First-principles data

Pb<sub>2</sub>Ga<sub>2</sub>Te<sub>5</sub> (space group P-3m1, no. 164), biaxially strained by -3% in the (11-20) plane / MS2 / DOS within ~0.2 eV of E<sub>F</sub>: 0.377 states/eV per atom